Calculated properties

Formula & System & Functional & Remark & Energy of the +1/-1 charge transition level above the valence-band maximum of silicon [eV] \\
\hline
interstitial H near the interface of SiO2 on Si(111) & 0.1 Å into the amorphous SiO2 from interface 1, bonded to 2 Si at charge +1, bonded to 1 Si at charge -1 & DFT (r2SCAN) & one site in one model; its rebonding leaves an atom further out short of a bond; the same calculation in HSE06 missed its lab check & 0.36 \\